PBEsol run on Fe₅Co₂Ni₅ [C2/m, #12] finished: D_calc = 8.901 g cm⁻³, average nearest-neighbor distance = 2.436 Å, unit-cell parameter a = 10.54 Å, lattice parameter b = 3.545 Å, lattice constant c = 7.704 Å, β angle of the conventional unit cell = 116.5 °